First-principles data

crystal	space group	method	remark	energy of mixing from Ta and Fe in the Im-3m structure [meV/atom]
FeTa	No. 221	WC	doubtful: it includes the strain energy of another functional's geometry	-190.3